Computed values

PtSnS₄ (P2/m) by HSE06+D3 → formation enthalpy -0.48 eV atom⁻¹
TiF₄ (211) surface (I4/mmm) by r2SCAN+rVV10 → surface energy σ 0.32 J/m^2
Zr₈N₇ (Fm3̄m) by r2SCAN → atomic volume 12.9 Å3/atom
Ir₃Sn₂Bi (0001) surface (P6̄2m) by r2SCAN → work function φ 4.45 eV
Na₄YSb₃Se₈ (112̄0) surface (R3̄m) by r2SCAN → surface energy σ 0.39 J/m^2
NbSbO₄ (C2/c) by r2SCAN → magnetization M 0.00 μB per atom
Cs₂HgSnSe₄ (I4̄2m) by DD-r2SCANH with spin-orbit coupling → calculated band gap 2.79 eV
ordered Rb₀.₅K₀.₅BiO₃ (P4/mmm) by G0W0 from r2SCAN → band narrowing at EF from r2SCAN to G0W0 -2 %, width of the occupied bands in r²SCAN-based single-shot GW 12.65 eV, quasiparticle renormalization factor Z at EF from G₀W₀ on top of r²SCAN 0.52
Zn₂AuInTe₄ (I4̄), temperature: 600, bands: hse06, carriers: holes, doping: 19 by AMSET without the carriers' screening of phonons (r2SCAN's bands fitted to HSE06's, with spin-orbit coupling) → p-type carrier mobility at 600 K computed with AMSET 55 cm² V⁻¹ s⁻¹, AMSET hole mobility along the second-best axis at 600 K 51 cm² V⁻¹ s⁻¹, ratio of POP to total scattering rate for holes in the pristine crystal at T = 600 K 93 %, inverse hole lifetime due to polar phonons in the impurity-free crystal at 600 K 63.4 per ps, μp from AMSET at 600 K and 10¹⁹ holes/cm³ 45 cm² V⁻¹ s⁻¹, σ (p = 10¹⁹ cm⁻³, 600 K, AMSET) 73 S/cm
CaZnSbBr (P-3m1), temperature: 900, bands: hse06, carriers: electrons, doping: 19 by AMSET without the carriers' screening of phonons (r2SCAN's bands fitted to HSE06's, with spin-orbit coupling) → polar optical phonon scattering rate of electrons in the pure crystal at 900 K 188.1 per ps, Seebeck coefficient calculated with AMSET at 900 K and an electron concentration of 10¹⁹ cm⁻³ -350 μV K⁻¹
Ba₂MgIrO₆ (100) surface (Fm3̄m) by r2SCAN (remark: may be polar) → surface energy σ 1.28 J/m^2
HfGeBr₄Cl₂ (Cm) by r2SCAN → magnetization M 0.00 μB per atom
CuMgCdInTe4 (I-4), bands: hse06, direction: fastest, kelvin: 300, field: 100, length: 50 by ensemble Monte Carlo (on r2SCAN's valleys corrected by HSE06) → electron ⟨v⟩ over the first 50 nm travelled at F = 100 kV/cm 2.50 10⁷ cm/s, Monte Carlo electron mobility along the field 1200 cm² V⁻¹ s⁻¹
K₈Bi₃Ta₅O₂₄ (Pm3̄m), start: r²SCAN, carriers: electrons by G0W0 from r2SCAN, with spin-orbit coupling where it matters, averaged at 300 K, over all directions → mean effective mass of conduction electrons from one-shot GW 0.28 m0
Sr₄Sb₂Te (112) surface (I4̄2d) by r2SCAN+rVV10 (remark: may be polar) → surface energy σ 0.71 J/m^2
BiSbSe₃S (Cm) by r2SCAN+rVV10 → atomic volume 26.8 Å3/atom